[rev-vdW-DF2//r2SCAN+rVV10] amorphous Si₃N₄ with 4.3×10¹⁴ cm⁻² NH₂ and 4.3×10¹⁴ cm⁻² NH, reaction N-H* + Mn(iPr-amd)2 → N-Mn(iPr-amd)* + HiPr-amd (Mn(iPr-amd)2 = bis(N,N'-diisopropylacetamidinato)manganese), in-plane cell area 2.33 nm² (remark: r2SCAN+rVV10 missed its lab check on barriers; a higher saddle may lie on the way; its edge-sharing tetrahedra may be unusually reactive; one patch of a glass that a learned potential made; the slab has a lower form): transition-state level, with the zero of energy at the separated reactants = -0.86 eV